First-principles data

SOGGA predicts that MgCdCu$_2$O$_4$ in Cmmm (remark: doubtful: the cell and its end members may not have kept one structure) has an energy relative to the composition-weighted average of MgCd$_3$O$_4$ and MgCu$_3$O$_4$ in their Cmmm forms of 25.25 meV atom⁻¹.